Simulation summary

We ran rev-vdW-DF2 on adsorbed Ru(CH2C(CH)CH2)(CO)3 on the aluminum-terminated (100) surface of RuAl (remark: this method missed its lab check) and found that its formation energy referenced to solid Ru and gas-phase CH4, H2O and H2 is 7.63 eV. When SiOCH(CH2N(CH3)2)(CH3) adsorbed on Ni/Si-terminated NiSi(111) precovered with 7.8 O per nm² (supercell area of 1.16 nm²) is calculated with rev-vdW-DF2 (remark: this method missed its lab check on clean surfaces; the surface itself rearranges; the layer rearranges into a lower form than its reference; the search may have missed a lower arrangement of the layer), the ΔEf (references: CH4(g), NH3(g), H2O(g), SiH4(g), H2(g)) is 2.07 eV and the ΔΔE_ads vs. clean surface (positive = weaker binding) is 0.18 eV. When an interstitial H2 molecule in amorphous In-Ga-Zn oxide (In:Ga:Zn = 1:3:2) (avg. of sites next to voids, EC − EF = 0, ref. H2(g)) is calculated with HSE06 (relaxed in HSE06) (remark: a learned potential made the glass; not checked against measurements), the energy to form the defect with net charge 0 and H2 intact is 0.23 eV. We ran DD-PBE0 on interstitial Cl in non-crystalline Ga2O3 (where at net charge -1 it sits as a chloride ion forming 2.36 Å, 2.46 Å and 2.59 Å Cl–Ga bonds, electron chemical potential at the CBM, referred to (1/2)Cl2) (remark: a learned potential made the glass; not checked against measurements; one site in one model) and found that its energy required to form the defect in charge state -1 is -1.93 eV. When Ni(PF3)3 adsorbed on Al/Ni-terminated NiAl(110) is calculated with optB88-vdW//rev-vdW-DF2 (remark: the same calculation in rev-vdW-DF2 missed its lab check), the formation energy referenced to solid Ni and gas-phase HF, PH3 and H2 is -7.22 eV. We ran RPBE//rev-vdW-DF2 on PF2O adsorbed on Rh(211) (remark: the same calculation in rev-vdW-DF2 missed its lab check) and found that its formation energy relative to H2O(g), PH3(g), HF(g) and H2(g) is -1.90 eV. We ran RPBE//rev-vdW-DF2 on Ti(cyclo[CCHCHCHCH])Cp adsorbed on N/Ti-terminated TiN(100) (remark: the same calculation in rev-vdW-DF2 missed its lab check) and found that its formation energy E_f with respect to solid titanium and gaseous CH4 and H2 is 12.59 eV. We ran RPBE//rev-vdW-DF2 on CH3C(CH)O adsorbed on Al/Co-terminated CoAl(110) (remark: the same calculation in rev-vdW-DF2 missed its lab check) and found that its formation energy relative to CH4(g), H2O(g) and H2(g) is 3.52 eV. We ran HISS on a substitutional nitrogen impurity (N_O) in amorphous In-Ga-Zn-O of composition In:Ga:Zn = 10:1:1 (threefold O site in the pristine host with Ga at 1.87 Å and In at 2.19 and 2.31 Å, EF = EC, ½N2 and ½O2 as references) (remark: a learned potential made the glass; not checked against measurements, and a related check on crystals missed; a single hole may be bound too weakly; one site in one model) and found that its energy required to form the defect in charge state 0 is 4.54 eV. When adsorbed CH3C(CH2)(CH3)NH2 on Ni(111) is calculated with optB88-vdW//rev-vdW-DF2 (remark: the same calculation in rev-vdW-DF2 missed its lab check), the formation energy relative to CH4(g), NH3(g) and H2(g) is 2.05 eV. We ran r²SCAN on an O vacancy near the interface of SiO2 on the polar faces of 4H-SiC (2.6 Å into the amorphous SiO2 from interface 1, the Si face, (0001), of 4H-SiC against SiO2, at a site bonded to 2 Si, Fermi level at the VBM of 4H-SiC, against O2 molecules) (remark: one site in one model; not converged with the cell's size; not checked against measurements) and found that its formation energy of the +2 charge state is 5.06 eV. We ran RPBE//rev-vdW-DF2 on C2 on Si-terminated tetragonal MoSi2(112) (remark: the same calculation in rev-vdW-DF2 missed its lab check) and found that its energy of formation from CH4(g) and H2(g) is 4.60 eV.